formula & symmetry & case & functional & remark & result \\
\hline
alpha-alumina & R$\bar{3}$c & C substitutional on O ($\mathrm{C_{O}}$), charge +1, spin 1/2, about C1 symmetry, nucleus: Al with 5 O at 1.85 to 2.00 Å and 1 C at 2.06 Å, 2.06 Å from the atom with the most spin & PBEsol on HSE06 geometries & this charge is never the stable one & quadrupole coupling eQVzz/h of ²⁷Al -4.24 MHz; net spin on the atom (in its Voronoi cell) 0.035 electrons \\
wurtzite CoO(0001) with 5.7 bridging OH per nm² (a model of cobalt's native oxide) versus amorphous SiO2 with 4.1 OH per nm² & - & initial uptake of MoOF4 with no inhibitor, precursor pressure of 10 Pa & transition-state theory on HSE06-D3(BJ)//r²SCAN+rVV10 (no better than guessing on published processes) & r2SCAN+rVV10 missed its lab check on sticking probabilities; first steps on ideal surfaces, not a film's selectivity; one patch of a glass that a learned potential made; the limits are for a further step that takes 1 s or no time; the slab has a lower form; this approach missed its lab check on selectivity; uptake on oxidised Co may be too high & lower limit of log10 of the uptake rate on oxidised Co over that on SiO2 (550 °C) -0.8; upper limit of log10 of the uptake rate on oxidised Co over that on SiO2 (550 °C) 1.6 \\
InGaZnO$_{4}$ (amorphous, quench rate = 270 K/ps) & - & In atom (bonded to 6 O; 3.57 Å from the defect) at interstitial H (charge -1; as H on metal; nearest metals Zn at 1.7 Å, In at 1.8 Å, Ga at 3.0 Å, Zn at 3.0 Å and Ga at 3.5 Å) & HSE06 on r²SCAN geometries & such values missed their lab check, which had only other elements; a learned potential made the glass; usually not the lowest form at this charge & quadrupole coupling C_Q of ¹¹⁵In 241 MHz \\
SrAuSi$_{3}$ & I4mm & r2SCAN-optimized geometry & r2SCAN & - & ballistic conductance per area (across the (001) plane) 0.177 ×10¹⁵ S/m²; ballistic conductance per area (across the (100) plane) 0.482 ×10¹⁵ S/m²; ballistic conductance per area (across the (110) plane) 0.497 ×10¹⁵ S/m²; ballistic conductance per area (across the (101) plane) 0.450 ×10¹⁵ S/m²; ballistic conductance per area (across the (111) plane) 0.479 ×10¹⁵ S/m² \\
HZO & Cmmm & Ta interstitial defect ($\mathrm{Ta_{i}}$) & r2SCAN & the spin is unsure; a lower state may be missing & unpaired electrons (charge +5) 0.0; unpaired electrons (charge +3) 0.0; unpaired electrons (charge +2) 1; unpaired electrons (charge +1) 0.0; unpaired electrons (charge 0) 1; unpaired electrons (charge -1) 0.0 \\
gaseous trichlorosilane (SiHCl3) & - & Cl atom (bonded to Si; one of 3 alike), gas phase, single molecule & RPBE ΔSCF on r²SCAN+rVV10 geometries & - & core-level Cl 2p3/2 binding energy (from the vacuum level, calibrated to one measured line) 206.51 eV; core-level Cl 2p3/2 binding-energy shift (relative to Cl bonded to H in gaseous HCl) -0.88 eV \\
an intermediate of the gas-phase ligand exchange RhCl3 + BH3 → RhHCl2 + BH2Cl & - & singlet, with both the old and the new bonds & ωB97X-D3(BJ) & - & Rh-Cl distance (bond that the reaction breaks) 2.27 Å; Rh-Cl Mayer bond order (bond that the reaction breaks) 0.70; B-H distance (bond that the reaction breaks) 1.32 Å; B-H Mayer bond order (bond that the reaction breaks) 0.66; Rh-H distance (bond that the reaction forms) 1.80 Å; Rh-H Mayer bond order (bond that the reaction forms) 0.29 \\
the 180° domain wall on (010) in polar orthorhombic (Pca21) Hf0.750Ce0.250O2 & - & with the tetragonal pattern reversed and the polar layers in register, which is locally Pbca, one random arrangement of 168 sites & r²SCAN+rVV10 & - & mean bond length of Hf (inside a domain) 2.156 Å; mean bond length of Ce (inside a domain) 2.303 Å; mean bond length of Hf (at the wall) 2.152 Å; mean bond length of Ce (at the wall) 2.286 Å \\
an isolated pair of neutral Ga and Hf atoms & - & lowest electronic state found & scalar-relativistic r²SCAN & - & highest occupied orbital energy (0.8 Å apart) -3.86 eV; highest occupied orbital energy (0.9 Å apart) -3.85 eV; highest occupied orbital energy (1 Å apart) -4.26 eV; highest occupied orbital energy (1.1 Å apart) -4.09 eV; highest occupied orbital energy (1.2 Å apart) -3.73 eV; highest occupied orbital energy (1.3 Å apart) -4.29 eV \\
Ca-doped polar orthorhombic ZrO$_{2}$ (Pca2₁) with Ca on 3.12% of cation sites and charge-compensating vacancies on 1.56% of O sites & - & (001) film, +1% biaxial strain, Zr$_{31}$CaO$_{63}$ SQS cell, homogeneous polarization switching via Pbcm with O crossing the cation planes & r²SCAN+rVV10 & - & volume per cation site (at the transition state) 33.58 Å³; calculated band gap (at the transition state) 3.53 eV \\
pre-reactive complex for gas-phase ligand exchange between MoO$_{2}$Br$_{2}$ and AlH(CH$_{3}$)$_{2}$ to form MoH(O)$_{2}$Br and Al(CH$_{3}$)$_{2}$Br & - & singlet state & PBE0-D3(BJ)//ωB97X-D3(BJ) & not checked against measurements & enthalpy at 298 K relative to the separated reactants -86.3 kJ/mol \\
Li/Hf co-substituted wurtzite GaN with cation-site fractions of 8.33% Li and 16.7% Hf & - & fully relaxed, single Ga$_{36}$Hf$_{8}$Li$_{4}$N$_{48}$ SQS & r²SCAN+rVV10 & - & mean Bader charge of Ga 1.65 e; mean Bader charge of Hf 2.33 e; mean Bader charge of Li 0.88 e; mean Bader charge of N -1.70 e \\
F-for-O substitution in amorphous In-Zn oxide with 2 In to every 1 Zn & - & on a fourfold-coordinated O site with In (2.11, 2.14, 2.16 Å) and Zn (2.39 Å) neighbors in the pristine host & DD-PBE0 & a learned potential made the glass; not checked against measurements; one site in one model & reaction energy of filling the O vacancy (negative if favourable) (from ½F2, charge 0 when empty and +1 when filled, Fermi level at the conduction band minimum) -5.23 eV; reaction energy of filling the O vacancy (negative if favourable) (from ½F2, charge +2 when empty and +1 when filled, Fermi level at the conduction band minimum) -3.83 eV \\
individual Cs atom on free-standing graphene with a pore-6 defect (six atoms of one ring removed) and 6 O substitutionals on the rim sites & - & adsorption configuration, supercell of 66 atoms excluding the adatom & r²SCAN+rVV10 & - & work function (on the atom's side) 2.65 eV \\
WSi2 & I4/mmm & cleavage on the (110) plane, C11b structure, cut between atomic planes 2.27 Å apart, with W and Si outermost on both sides & r²SCAN+rVV10 on r²SCAN geometries & not checked against measurements & relaxed work of separation (both faces together, in the 1×1 cell) 5.47 J/m²; rigid work of separation (both faces together, unrelaxed) 5.76 J/m²; peak traction (in rigid separation, estimated at r2SCAN's peak opening) 40.2 GPa \\
one absorbed water molecule (undissociated or split into a hydroxyl pair) in an amorphous oxide with cation ratio In:Ga:Zn = 4:2:3 & - & at a site beside a void where it rests at charge 0 as two hydroxyls, with O bonded to Zn at 2.12 Å, In at 2.18 Å, In at 2.21 Å, and O bonded to In at 2.19 Å, In at 2.25 Å, In at 2.43 Å, Fermi level at the conduction band minimum, against water vapour & DD-PBE0 & a learned potential made the glass; not checked against measurements, and a related check on crystals missed; without dispersion; one site in one model & formation energy (charge 0) -0.92 eV \\
gas-phase dissociative electron attachment e⁻ + n-C3F7 → C2F4 + CF3⁻ & - & parent molecule: heptafluoropropyl radical & ωB97M-V//ωB97X-D3(BJ) & not checked against measurements & thermochemical threshold energy at 0 K -0.04 eV \\
isolated slab with 3 metal-atom layers built from bulk P21/c HfO$_{2}$ in the (100) orientation & - & clean surface & LDA on r²SCAN+rVV10 geometries & not checked against measurements; it may have no barrier to the lower form; only metastable & surface energy (mean of both faces) 2.42 J/m²; energy relative to the bulk monoclinic (P21/c) phase 1369.4 meV per cation; magnitude of the difference between its faces' vacuum levels 1.04 eV \\
zircon-type hafnium silicate & - & Zn interstitial defect ($\mathrm{Zn_{i}}$) & r²SCAN with HSE06 band edges & a lower state may be missing & zero phonon line (hole capture at charge 0) 4.74 eV; relaxation energy (hole capture at charge 0) 2.06 eV; mean phonon energy (hole capture at charge 0) 71 meV; classical barrier to nonradiative capture (hole capture at charge 0) 0.87 eV; emission width at 300 K (hole capture at charge 0) 0.96 eV \\
Re on Mo's site beside an adatom of H in free-standing monolayer 2H-MoSe2 & - & - & rev-vdW-DF2 & the same atoms are lower as another defect; such values missed their lab check & transition level above valence band (+2/+1) -0.10 eV; transition level below conduction band (+2/+1) 1.59 eV; transition level relative to the vacuum level (+2/+1) -5.63 eV; transition level above valence band (+1/0) 0.22 eV; transition level below conduction band (+1/0) 1.28 eV; transition level relative to the vacuum level (+1/0) -5.32 eV \\
an O vacancy near the interface of amorphous HfO2 on monolayer WSe2 & - & 2.0 Å into the amorphous HfO2 from interface 2, at a site bonded to 3 Hf, Fermi level at the VBM of monolayer WSe2, against O2 molecules & HISS & one site in one model; not checked against measurements & formation energy (charge +1) 4.54 eV \\
W(110) surface covered by half a monolayer of oxygen on triply coordinated sites in a (2×1) pattern & - & reaction Hf(NMe2)4 → C8H23HfN4* + H* (by C-H scission, on the surface's metal atoms; Hf(NMe2)4 = tetrakis(dimethylamido)hafnium), 1.13 nm² periodic slab model & RPBE//r²SCAN+rVV10 & r2SCAN+rVV10 missed its lab check on barriers & transition-state energy (relative to the separated reactants) 1.19 eV \\
gas-phase dissociation HfCp2F2 → HfCpF2 + Cp & - & - & ωB97M-V//ωB97X-D3(BJ) & not checked against measurements & bond dissociation energy at 0 K 4.05 eV \\
HCN* → CH* + N* on PtSi(011) & - & - & non-spin-polarized r²SCAN+rVV10//rev-vdW-DF2 in VASP & the same calculation in rev-vdW-DF2 missed its lab check; these minima needn't be the lowest & forward barrier from the local minimum just before the transition state 0.686 eV; reverse barrier from the local minimum just after the transition state 1.102 eV \\
[Zn(OH)$_{2}$(H$_{2}$O)$_{3}$] dissolved in water & - & trigonal-bipyramidal geometry, singlet state & B3LYP-D4/C-PCM with 12 explicit outer waters & - & mean bond length from Zn to hydroxide 1.955 Å; mean bond length from Zn to water 2.208 Å; mean number of hydrogen bonds donated to the outer waters 6.5; mean number of hydrogen bonds accepted from the outer waters 6 \\
amorphous In-Ga-Zn oxide (In:Ga:Zn = 1:4:1) & - & O atom (bonded to 2 Ga and 1 Zn at 1.80 to 1.97 Å), defect-free, quenched sample 2 & HSE06 on r²SCAN geometries & such values missed their lab check; a learned potential made the glass & quadrupole coupling C_Q of ¹⁷O 5.29 MHz \\
clean tantalum (110) surface & - & ordered monolayer of the thiol C12H26S (R-SH → RS* + ½ H2, R = dodecyl), surface density 4.35 molecules per nm², 1 in each cell & r²SCAN+rVV10 on rev-vdW-DF2 geometries & not checked against measurements & reaction energy per molecule (from the uncoated surface and the gas, negative if favourable) -3.96 eV; work function of the uncoated surface 5.01 eV \\
wurtzite AlN & P63mc & O on N's site, charge +1, no free-carrier scattering, averaged over directions & PBEsol (partly with r²SCAN force constants) + T-matrix and Boltzmann transport & the same calculation in r2SCAN missed its lab check on dopants that give free carriers; the defect's scattering is probably a little low & lattice thermal conductivity at 300 K (1e17 defects/cm³) 313 W/(m K); lattice thermal conductivity at 300 K (1e18 defects/cm³) 312 W/(m K); lattice thermal conductivity at 300 K (1e19 defects/cm³) 307 W/(m K); lattice thermal conductivity at 300 K (1e20 defects/cm³) 272 W/(m K); lattice thermal conductivity at 300 K (1e21 defects/cm³) 167 W/(m K) \\
gas-phase dissociative electron attachment e⁻ + ReO2(OMe) → ReO2 + OCH3⁻ & - & - & PBE0-D3(BJ)//ωB97X-D3(BJ) & not checked against measurements & thermochemical threshold energy at 0 K 3.24 eV \\
wurtzite GaN & P63mc & F on N's site, neutral, F relaxed off the site, like an interstitial beside a vacancy, averaged over directions & r²SCAN + T-matrix and Boltzmann transport & this method missed its lab check; rough, as it's largely extrapolated to long waves; rough, as an atom is too loosely held to be harmonic & lattice thermal conductivity at 300 K (1e21 defects/cm³) 21.9 W/(m K) \\
gaseous ZrF2Cl2 & - & name: dichlorodifluorozirconium & ωB97X-D3(BJ) & - & zero-point energy 0.181 eV; lowest harmonic wavenumber 102 cm-1; highest harmonic wavenumber 690 cm-1 \\
bare Cu(111) & - & C atom (bonded to H, N and 2 C; one of 2 alike) of intact adsorbed SiH3(NiPr2), coverage 1.14 per nm² & r²SCAN+rVV10 & at best metastable, as a reacted form is lower & bond length C-H 1.10 Å; bond length C-N 1.48 Å; shortest bond length C-C 1.52 Å; longest bond length C-C 1.53 Å; height above the adsorbate-free surface's top heavy atom 3.2 Å \\